Calculations on thermal ALD of Pt on Pt(111) from Pt(acac)2, then N2O (doses: 10 Pa for 2 s then 100 Pa for 10 s, with 5 s purges, acac: acetylacetonate) with a mean-field microkinetic model on rev-vdW-DF2 (worse than guessing on published processes) (remark: this model missed its lab check; the model has no sink for the precursor's carbon, so any that stays limits growth; no growth of Pt, with solid C favoured; that may be false, as this functional puts deposition too far uphill) yield a net Pt loading per cycle at T = 100 °C of 0.00 atoms/nm².